Simulation summary

formula	symmetry	system	method	remark	E_surf [J/m²]
AuSn2Sb	R-3m	(11-20) surface, 6.3 Å film	PET-OMat-S (machine-learned potential)	-	0.51
Sr2CdSb2	Cmc21	(100) surface, 4.7 Å film	r2SCAN	-	0.70
(100) orthorhombic SrMgGe surface	Pnma	t_film = 7.8 Å	HISS	doubtful: it includes the strain energy of another functional's geometry	1.01
(110) CsCl-type CaHg surface	-	t_film = 7.9 Å	CHGNet 0.3.0 (machine-learned potential)	-	0.33
(110) tetragonal FeCoNi surface	P4/mmm	t_film = 5.2 Å	r2SCAN	-	2.43
WMoIrAg	Pmm2	(010) surface, 11.2 Å film	MACE-MPA-0 (machine-learned potential)	-	1.87
(110) tetragonal Ti2NbCo surface	P4/mmm	t_film = 6.4 Å	PET-OMat-S (machine-learned potential)	-	1.81
(100) orthorhombic Ca3Ag2Zn surface	Cmmm	t_film = 7.7 Å	rev-vdW-DF2	doubtful: it includes the strain energy of another functional's geometry	0.76